formula	system	functional	remark	activation energy from the adsorbed reactant [eV]
the reaction CCHCH(C)O* → CCHCHO* + C* on Ru(0001)	-	r2SCAN+rVV10//rev-vdW-DF2	the same calculation in rev-vdW-DF2 missed its lab check	0.72
formation of Mo* and O* from MoO* on the Mo(110) surface with C preadsorbed at an areal density of 7.1 nm⁻²	supercell area of 1.12 nm²	r2SCAN+rVV10//rev-vdW-DF2	the same calculation in rev-vdW-DF2 missed its lab check on clean surfaces' barriers; the surface itself rearranges; the layer rearranges into a higher form than its reference, and a lower one may exist; the layer has a lower arrangement that the search missed; the search may have missed a lower arrangement of the layer; may include a further rebuilding of the surface; only an estimate, as no saddle converged	0.96